Calculated properties

Within DFT (PBEsol), adsorbed atomic F on the (110) surface of Mo [Im-3m] (unreconstructed, with the step along [1-11], on the vicinal (5 4 -1) surface with terraces 11.5 Å wide, one F per 8.1 Å of step, with F in the terrace's middle, bonded to 3 Mo of the terrace) (remark: not checked against measurements) is found to have a relative energy ΔE with respect to the most favorable terrace site of 0.00 eV. Within r²SCAN+rVV10 on rescaled PBEsol geometries, atomic nitrogen adsorbed on the (111) surface of copper [Fm-3m] (non-reconstructed (557) slab, terraces 12.4 Å across, N at the (100)-type close-packed step, line density 1/(7.6 Å), N–Cu bonds: 2 to the step edge, 2 to the step foot) (remark: not checked against measurements) is found to have a relative energy ΔE with respect to the most favorable terrace site of -0.71 eV.